At the LDA level, defect stannite zinc selenogallate shows a cell volume per atom of 23.0 Å³/atom.